First-principles data

[r²SCAN] Al3Ru2 (space group I4/mmm, no. 139), N hopping between interstitial positions, highest saddle point along the three-dimensional migration path, N adjacent to 2 Ru and 2 Al: closest N-Ru contact = 1.87 Å, closest N-Al contact = 1.90 Å, distance from N to the nearest ideal Ru lattice site = 1.63 Å, N hop length = 1.46 Å
[r²SCAN] interstitial N at the asymmetric 70° grain boundary (10 -6 -4 1)/(8 -6 -2 -9) in hcp Ru, site ranked 92 of 130 from the most stable by a learned potential, 0.99 solute atoms per nm²: smallest distance between an nitrogen atom and any ruthenium atom = 1.88 Å, q_Bader(N solute) = -0.99 e, V_Voronoi(N solute) = 9.7 Å^3